DFT results

Task: estimate the PBEsol result for a (10-10)-oriented surface of IrPt2 (P-3m1) (film thickness 7.2 Å) (remark: doubtful).
Answer: density of electronic states g(E) within roughly 0.2 eV on either side of the Fermi level 1.465 states/eV per atom

Q: What does r2SCAN+rVV10 give for a (001)-oriented surface of HfTaSi (I4/mmm) (film thickness 14.5 Å)?
A: The density of electronic states g(E) within roughly 0.2 eV on either side of the Fermi level is 0.493 states/eV per atom.

Q: What does r²SCAN give for a (10-10)-oriented surface of Hf3Zr3AuSb2 (P-62m) (film thickness 6.7 Å)?
A: The density of electronic states g(E) within roughly 0.2 eV on either side of the Fermi level is 1.291 states/eV per atom.

Task: estimate the r2SCAN+rVV10 result for the (110) surface of IrNiSi (F-43m) (7.7 Å film).
Answer: density of electronic states g(E) within roughly 0.2 eV on either side of the Fermi level 0.588 states/eV per atom

Q: What does LDA give for the (001) surface of SiSn (I213) (10.7 Å film, hydrogen-capped)?
A: The density of electronic states g(E) within roughly 0.2 eV on either side of the Fermi level is 0.123 states/eV per atom.

Q: What does r²SCAN give for the (110) surface of K2NaZnF6 (Fm-3m) (8.8 Å film)?
A: The density of electronic states g(E) within roughly 0.2 eV on either side of the Fermi level is 0.780 states/eV per atom.

Q: What does vdW-DF-cx give for a (100)-oriented surface of FePtNi (C2) (film thickness 8.5 Å)?
A: The density of electronic states g(E) within roughly 0.2 eV on either side of the Fermi level is 0.984 states/eV per atom, the spin polarization P close to the Fermi level is -64.91 % and the maximum local spin moment is 3.097 Bohr magnetons.

Task: estimate the HSE06 result for a (100)-oriented surface of MgPdGa (Pnma) (film thickness 11.6 Å).
Answer: density of electronic states g(E) within roughly 0.2 eV on either side of the Fermi level 0.340 states/eV per atom

Q: What does r2SCAN+SOC give for Y3PtPd2Sn3 (P-62m)?
A: The density of electronic states g(E) within roughly 0.2 eV on either side of the Fermi level is 0.312 states/eV per atom.

Task: estimate the rMS-RPBEl result for a (110) film of PdAl (about 10 Å thick).
Answer: density of electronic states g(E) within roughly 0.2 eV on either side of the Fermi level 0.422 states/eV per atom

Task: estimate the r2SCAN+SOC result for a (11-20)-oriented surface of YTaN2 (P6_3/mmc) (film thickness 7.9 Å).
Answer: density of electronic states g(E) within roughly 0.2 eV on either side of the Fermi level 0.258 states/eV per atom

Task: estimate the HSE06 result for the (10-10) surface of TiCu3 (P63/mmc) (9.2 Å film).
Answer: density of electronic states g(E) within roughly 0.2 eV on either side of the Fermi level 0.447 states/eV per atom

Q: What does WC give for a slab cut parallel to the (11-20) plane of In2CoNiSb2 (slab thickness ca. 9 Å, Miller indices {110} in the underlying cubic lattice, Cu substitution at the outermost Co positions)?
A: The density of electronic states g(E) within roughly 0.2 eV on either side of the Fermi level is 0.376 states/eV per atom.

Task: estimate the PBEsol result for Cu5Al (P-62m).
Answer: density of electronic states g(E) within roughly 0.2 eV on either side of the Fermi level 0.284 states/eV per atom

Q: What does HSE06 give for a slab cut parallel to the (100) plane of Au2Ag12In5 (about 13 Å thick, orientation given in the ordered crystal's axes, with palladium in place of the outermost indium)?
A: The density of electronic states g(E) within roughly 0.2 eV on either side of the Fermi level is 0.232 states/eV per atom.

Task: estimate the TM result for a 2D sheet of Lu2PbCl2 (R-3m) (1-layer-thick film).
Answer: density of electronic states g(E) within roughly 0.2 eV on either side of the Fermi level 0.215 states/eV per atom

Task: estimate the LDA result for a (100)-oriented surface of Ti3Ga (Pmmn) (film thickness 9.2 Å).
Answer: density of electronic states g(E) within roughly 0.2 eV on either side of the Fermi level 1.264 states/eV per atom

Q: What does BEEF-vdW give for the (010) surface of PdNiSn4 (P21/c) (10.4 Å film)?
A: The density of electronic states g(E) within roughly 0.2 eV on either side of the Fermi level is 0.388 states/eV per atom.

Task: estimate the r²SCAN result for the (110) surface of Sc2HfPd3Ge3 (Amm2) (7.3 Å film).
Answer: density of electronic states g(E) within roughly 0.2 eV on either side of the Fermi level 0.562 states/eV per atom

Task: estimate the OFR2 result for a (10-10)-oriented surface of Ga3Bi (P6_3/mmc) (film thickness 17.1 Å) (remark: doubtful).
Answer: density of electronic states g(E) within roughly 0.2 eV on either side of the Fermi level 0.361 states/eV per atom

Q: What does HISS give for a (11-20)-oriented surface of Mg2ScPd2 (P-3m1) (film thickness 9.0 Å)?
A: The density of electronic states g(E) within roughly 0.2 eV on either side of the Fermi level is 0.434 states/eV per atom.

Q: What does PBEsol give for a (001)-oriented surface of TiCoAl (Cmcm) (film thickness 10.0 Å)?
A: The density of electronic states g(E) within roughly 0.2 eV on either side of the Fermi level is 0.907 states/eV per atom.

Q: What does HSE12 give for a (311)-oriented surface of PtIn2 (Fm-3m) (film thickness 9.6 Å)?
A: The density of electronic states g(E) within roughly 0.2 eV on either side of the Fermi level is 0.426 states/eV per atom.

Q: What does HSE06 give for SmCo2B2 (I4/mmm)?
A: The density of electronic states g(E) within roughly 0.2 eV on either side of the Fermi level is 0.266 states/eV per atom, the spin polarization P close to the Fermi level is 4.61 % and the maximum local spin moment is 5.131 Bohr magnetons.

Q: What does MS-PBEl give for a (010)-oriented surface of Ba2SrAg (Pnma) (film thickness 16.6 Å)?
A: The density of electronic states g(E) within roughly 0.2 eV on either side of the Fermi level is 1.387 states/eV per atom.

Task: estimate the r²SCAN result for a (110)-oriented surface of Fe5Pt4Ni (Pmmm) (film thickness 8.6 Å).
Answer: density of electronic states g(E) within roughly 0.2 eV on either side of the Fermi level 0.664 states/eV per atom, spin polarization P close to the Fermi level -53.73 % and maximum local spin moment 3.320 Bohr magnetons

Q: What does r2SCAN+rVV10 give for a (110)-oriented surface of LaSb (P4/mmm) (film thickness 11.7 Å) (remark: doubtful)?
A: The density of electronic states g(E) within roughly 0.2 eV on either side of the Fermi level is 0.413 states/eV per atom.

Q: What does PBEsol give for a (110)-oriented surface of TiMoC (I4_1md) (film thickness 7.5 Å)?
A: The density of electronic states g(E) within roughly 0.2 eV on either side of the Fermi level is 0.703 states/eV per atom.

Task: estimate the r2SCAN+rVV10 result for a (110)-oriented surface of NbCo3Al2 (P4/mmm) (film thickness 7.8 Å).
Answer: density of electronic states g(E) within roughly 0.2 eV on either side of the Fermi level 0.879 states/eV per atom

Q: What does PBEsol give for a (11-20)-oriented surface of Sc4RhInGa2 (R-3m) (film thickness 9.5 Å)?
A: The density of electronic states g(E) within roughly 0.2 eV on either side of the Fermi level is 0.759 states/eV per atom.

Task: estimate the MS-PBEl result for a (101)-oriented surface of Ti6C2N (P4_2/mnm) (film thickness 8.7 Å).
Answer: density of electronic states g(E) within roughly 0.2 eV on either side of the Fermi level 0.670 states/eV per atom

Task: estimate the r²SCAN result for MnFeAl (P4/nmm).
Answer: density of electronic states g(E) within roughly 0.2 eV on either side of the Fermi level 0.475 states/eV per atom, spin polarization P close to the Fermi level -23.96 % and maximum local spin moment 3.530 Bohr magnetons